Simulation summary

Calculations on rutile ruthenium dioxide with DFT (PBE) yield a density of 6.93 g/cm³, an energy above competing phases of -422 meV/atom, a cohesive energy of 5.36 eV/atom and a states at Fermi level of 0.59 per eV per atom. In experiments on it, the density is 6970 kg/m³ (tetragonal, 298 K) and the cohesive energy is 5.02 eV per atom (heats of formation). Calculations on RaFeO3 (P63mc) with r²SCAN+U yield an energy of formation of -2.10 eV/atom. With hybrid DFT (HSE06), we obtain for CsRbGeF6 (P3m1) a computed least direct gap of 8.44 eV and an energy above competing phases of 16 meV/atom. Calculations on V3BN (Cmcm) with DFT (r2SCAN) yield a largest atomic moment of 0.08 μB, a magnetisation of 0.03 T, a size of the spin polarisation at Fermi level of 1 % and a lead of parallel spins over the best other order of 0.2 meV per magnetic atom. With DFT (r2SCAN), we obtain for ScAgSn (F-43m) a shear modulus of 41 GPa and a Young's modulus of 105 GPa. Calculations on CaMn2N2 (P42/nmc) with DFT (r2SCAN) yield a largest atomic moment of 3.26 μB, a magnetisation of 0.00 T and a lead of parallel spins over the best other order of -643 meV per magnetic atom. Calculations on cesium cadmium bromide (P63/mmc) with DFT (r2SCAN) yield a density of 4.56 g/cm³, an energy above competing phases of -24 meV/atom and a cohesive energy of 2.65 eV/atom. As measured, it has a density of 4.77 g/cm³ (hexagonal). With r²SCAN+rVV10, we obtain for Ca3AsBr3 (Pm-3m) a net moment of 0.00 μB/atom. Calculations on Pb2TiTcO6 (Pc) with DFT (r2SCAN) yield a density of 8.67 g/cm³, an energy above competing phases of 5 meV/atom and a cohesive energy of 5.38 eV/atom. With DFT (r2SCAN), we obtain for PdSn2 (Fm-3m) a shear modulus of 23 GPa and a Young's modulus of 64 GPa. With r²SCAN+D4, we obtain for AsTeCl (P63mc) an exfoliation energy of 21.1 meV/Å². Calculations on Sc2ZrP2 (P-3m1) with rev-vdW-DF2 yield an energy of formation of -1.23 eV/atom.